First-principles data

r²SCAN predicts that H interstitial (H_i) near the interface, m-HfO2(001) on a-SiO2 (amorphous SiO2 layer, 3.4 Å away from interface 2, bonded to 1 oxygen when the charge is +1 and to 1 silicon when it is -1) (remark: one site in one model; its depth differs with its charge; the same calculation in HSE06 missed its lab check) has an ε(+1/-1) − E_VBM (monoclinic HfO2) of 3.25 eV.